| compound | space group | case | functional | result |
|---|---|---|---|---|
| ordered Ga1.5Al0.5NAs | R3m | - | PET-OMat-S (machine-learned potential) | formation enthalpy -0.17 eV per atom |
| AlBiGaP | P-4m2 | lattice parameters set to GaAlPSb values | DFT-HSE06 | theoretical band gap 0.50 eV |